Calculated properties

Crystal	Theory	Remark	Segregation energy referenced to the solute's lowest-energy site in bulk Ru (negative values favor segregation) [eV]
Co diffusion along the Σ7 (0001) twist grain boundary in hcp Ru	DFT (r2SCAN)	this method missed its lab check	-0.33